Computed values

Q: What does HSE give for an O vacancy with added F near the interface of amorphous SiO2 on amorphous InGaZnO4 (model 2) (5.7 Å into the amorphous SiO2 from interface 1) (remark: one site in one model; not checked against measurements)?
A: The reaction energy for defect passivation using F2 molecules as source or sink of atoms, Fermi level at the middle of the amorphous InGaZnO4 band gap (exothermic negative) is -4.54 eV and the energy change on passivation from HF, evolving 1/2 H2, with the Fermi level at midgap of amorphous InGaZnO4 (exothermic < 0) is -1.63 eV.